hexagonal triiron nitride in P6322, neutral Fe-site vacancy (V_Fe), 24-atom supercell, Fe-rich conditions
functional: PBE
E_f: 1.1 eV